DFT results

Crystal; Case; Method; Shortest Ga–N bond length [Å]; Length of the longest gallium–nitrogen bond [Å]; Ga–C bond length to the adsorbate [Å]
clean GaN(10-10); "surface Ga atom (bonded to 3 N, and to C of the adsorbate; 0.1 Å above the adsorbate-free surface's top heavy atom) beside intact adsorbed CO, coverage 1.01 per nm²"; r2SCAN+rVV10; 1.94; 2.23; 2.00